Simulation summary

RPBE//r2SCAN+rVV10 predicts that the reaction O-SiHMe2* + O3 → O-SiMe2(OOOH)* (oxidant's insertion; following O-H* + SiH2Me2 → O-SiHMe2* + H2; the grafted Si is bonded to one O of the surface) on α-cristobalite SiO2(101) with 4.9 single silanols per nm² (1.63 nm² cell) (remark: not checked against measurements) has an energy of adsorption before reaction, with negative values for bound states of 0.09 eV, a reaction energy ΔE, separated reactants → product of -2.97 eV and a reaction energy relative to the separated reactants, product at the best site found of -3.07 eV.